Calculated properties

compound & symmetry & system & method & remark & result \\
\hline
HfZrO₄ & Pc, #7 & (Sr(Hf) + Ta(Hf)) complex, polar orthorhombic phase, Hf and Zr in alternate (001) planes, charge 0, spin 1/2, about C1 symmetry, nucleus: Sr with 8 O at 2.32 to 3.05 Å, part of the defect, 2.33 Å from the atom with the most spin & r2SCAN on HSE06 geometries & this charge is never the stable one; the sign means little, as η is near 1 & nuclear quadrupole coupling constant of ⁸⁷Sr -40.9 MHz \\
ferroelectric orthorhombic HfO₂ & - & (Sr(Hf) + Sr(Hf)) complex, charge -1, spin 1/2, about C1 symmetry, nucleus: Sr with 8 O at 2.31 to 3.12 Å, part of the defect, 3.35 Å from the atom with the most spin & r2SCAN on HSE06 geometries & the electron may be partly the host's own & nuclear quadrupole coupling constant of ⁸⁷Sr -62.4 MHz; net spin within the atom's Voronoi cell 0.000 electrons \\